ZnMn2TiO6 (R3), -0.75% biaxial strain in the (0001) plane
functional: revPBE0
net magnetic moment: 0.2 μB per atom

rhombohedral Mg2Sc3MnS8 (R-3m, #166)
functional: HSE12
net magnetic moment: 0.3 μB per atom

tetragonal Cr5Ir (P4/mmm, #123), (001) plane strained biaxially by -3%
functional: AM05
net magnetic moment: 0.0 μB per atom

tetragonal Pb2FeTaO6 (P4/mmm, #123)
functional: mBEEF
remark: not the ground state; doubtful: the k-mesh, or the interpolation on it, may be too coarse
net magnetic moment: 0.5 μB per atom

tetragonal ordered Mg0.5Cd0.5CoNiIn (P-4m2, #115)
functional: HSE06
net magnetic moment: 0.4 μB per atom

tetragonal VAg3 (I4/mmm, #139)
functional: r2SCAN-L
remark: not the ground state
net magnetic moment: 0.7 μB per atom

hexagonal TiCr2AlC2 (P6_3/mmc, #194), at a pressure of 20 GPa
functional: OFR2
net magnetic moment: 0.2 μB per atom

rhombohedral CrNiCo4Al2 (R-3m, #166)
functional: LDA
net magnetic moment: 0.6 μB per atom

LaCrCl2F4 (I4/mmm), +2% biaxial strain in the (001) plane, other dimensions held
functional: LDA
net magnetic moment: 0.4 μB per atom

orthorhombic Pb3ZrTiRuO9 (Amm2, #38), +2.4% (100) biaxial strain, out-of-plane dimension fixed
functional: r2SCAN+rVV10
net magnetic moment: 0.1 μB per atom

MnVSe3 (P21/m), +1.5% biaxial strain in the (001) plane
functional: r2SCAN
net magnetic moment: 0.0 μB per atom

tetragonal ZnMnPd6 (P4/mmm, #123)
functional: PBEsol
net magnetic moment: 0.5 μB per atom

triclinic Rh4Co6NiRu (P-1, #2)
functional: vdW-DF2
net magnetic moment: 0.8 μB per atom

triclinic Ca2LaRuO6 (P-1, #2)
functional: PBEsol+SOC
net magnetic moment: 0.3 μB per atom

ReTe2Cl12 (P-1)
functional: B1WC
net magnetic moment: 0.2 μB per atom

tetragonal Ag2FeCuP2O8 (P-4, #81)
functional: revPBE0
remark: doubtful: it relaxed to a cell whose proportions differ from the given one's by over 8%
net magnetic moment: 0.4 μB per atom